formula & case & method & remark & result \\
\hline
amorphous InGaZnO₄ & O atom (bonded to 2 In, 1 Ga and 1 Zn at 1.89 to 2.22 Å), defect-free, quenched sample 7 & r2SCAN with semicore states & such values missed their lab check; a learned potential made the glass & electric quadrupole coupling constant C_Q of the O-17 nucleus -3.44 MHz \\
gaseous Ti(NMe2)2 & name: bis(dimethylamido)titanium & ωB97M-V//ωB97X-D3(BJ) & - & Ti 4s weight in the excess-electron MO of the relaxed anion 54 %; Ti 3d weight in the excess-electron MO of the relaxed anion 21 %; contribution from outside the free atoms' occupied shells to the extra electron's orbital in the optimised anion 21 %; √⟨r²⟩ of the excess-electron orbital at the anion's equilibrium structure 2.8 Å \\